Computed values

| Compound | Case | Method | Remark | Impurity segregation energy at the most favourable site with respect to a substitutional lattice site in bulk MoSi2 (negative = exothermic) [eV] |
|---|---|---|---|---|
| Cl substituting for Mo at the (211) twin boundary in C11b MoSi2 | Γ = 1/0.85 atoms/nm² | RPBE | not checked against measurements; the solute relaxes over 1 Å off that site | -2.28 |